First-principles data

According to r²SCAN+rVV10, CoF$_2$(110) [P4$_2$/mnm] on a MnF$_2$(110) [P4$_2$/mnm] substrate has a work of separation per unit area of 1.51 J m⁻², a shortest interatomic distance across the interface of 1.97 angstrom and a potential step due to the interface dipole of 0.229 eV.
According to r²SCAN+rVV10, TiC(100) [Fm-3m] on a Ga$_2$AsP(100) [P-4m2] [zincblende (110)] substrate (remark: this method failed a lab check: work of separation) has a work of separation per unit area of 1.32 J m⁻².
According to r²SCAN+rVV10, Pm-3m SrZrO3(110) on Fm-3m RbBr(110), fit 3 has a work of separation per unit area of 0.533 J m⁻², a shortest interatomic distance across the interface of 2.79 angstrom and a potential step due to the interface dipole of 1.20 eV.
According to r²SCAN+rVV10, Na(100) [Im-3m] on a CoPt(001) [P4/mmm] substrate has a work of separation per unit area of 1.90 J m⁻², a shortest interatomic distance across the interface of 2.83 angstrom and a contact potential difference Φ(Na) − Φ(CoPt) of -2.55 eV.
At the r²SCAN+rVV10 level, Ti(10-11) [P6$_3$/mmc] on a V$_5$Si$_3$(110) [I4/mcm] substrate shows a work of separation per unit area of 4.64 J m⁻², a shortest interatomic distance across the interface of 2.43 angstrom and a contact potential difference Φ(Ti) − Φ(V$_5$Si$_3$) of -0.736 eV.
According to r²SCAN+rVV10, BiInO$_3$(100) [Pna2$_1$] on a CaMg$_2$N$_2$(10-11) [P-3m1] substrate has a work of separation per unit area of 1.61 J m⁻², a shortest interatomic distance across the interface of 1.94 angstrom and a potential step due to the interface dipole of 2.06 eV.
According to r²SCAN+rVV10, Pt(111) [Fm-3m] on a Ta$_2$GaC(0001) [P6$_3$/mmc] substrate has a work of separation per unit area of 6.21 J m⁻², a shortest interatomic distance across the interface of 2.52 angstrom and a contact potential difference Φ(Pt) − Φ(Ta$_2$GaC) of 0.791 eV.
At the r²SCAN+rVV10 level, BaMg$_2$As$_2$(0001) [P-3m1] on a La$_3$TaO$_7$(110) [Cmcm] substrate shows a work of separation per unit area of 1.48 J m⁻², a shortest interatomic distance across the interface of 1.92 angstrom and a potential step due to the interface dipole of 2.34 eV.
According to r²SCAN+rVV10, LaGa$_2$(10-12) [P6/mmm] on a BaMg$_2$P$_2$(10-11) [P-3m1] substrate (remark: this method failed a lab check: work of separation) has a work of separation per unit area of 1.05 J m⁻².
At the r²SCAN+rVV10 level, In(101) on Mo2C(101) (ζ-Fe2N structure) shows an interface separation energy of 2.44 J m⁻², an adhesion energy W$_{ad}$ (capped at twice the metal's surface energy) of 1.03 J m⁻², a wetting angle θ of 0 degrees and an interfacial distance of 1.86 angstrom.
At the r²SCAN+rVV10 level, Cu(111) [Fm-3m] on a Hf(0001) [P6$_3$/mmc] substrate, coincidence cell 4 shows a work of separation per unit area of 4.00 J m⁻², a shortest interatomic distance across the interface of 2.58 angstrom and a contact potential difference Φ(Cu) − Φ(Hf) of 0.460 eV.
According to r²SCAN+rVV10, MoO$_2$(100) [P4$_2$/mnm] on a MoS$_2$(0001) [P6$_3$/mmc] substrate (remark: this method failed a lab check: work of separation) has a work of separation per unit area of 0.289 J m⁻².
According to r²SCAN+rVV10, TiRe(111) [Pm-3m] on a W(111) [Im-3m] substrate, coincidence cell 3 has a work of separation per unit area of 8.66 J m⁻², a shortest interatomic distance across the interface of 2.58 angstrom and a contact potential difference Φ(TiRe) − Φ(W) of 0.212 eV.
According to r²SCAN+rVV10, MgS(100) [Fm-3m] on a RuS$_2$(100) [Pa-3] substrate has a work of separation per unit area of 0.465 J m⁻², a shortest interatomic distance across the interface of 2.63 angstrom and a potential step due to the interface dipole of -0.760 eV.
At the r²SCAN+rVV10 level, BeSiN$_2$(010) [Pna2$_1$] on an InSb(110) [F-43m] substrate shows a work of separation per unit area of 0.685 J m⁻², a shortest interatomic distance across the interface of 2.13 angstrom and a potential step due to the interface dipole of 0.698 eV.
At the r²SCAN+rVV10 level, Nb(110) [Im-3m] on a BN(0001) [P6$_3$/mmc] substrate (remark: this method failed a lab check: work of separation) shows a work of separation per unit area of 0.493 J m⁻².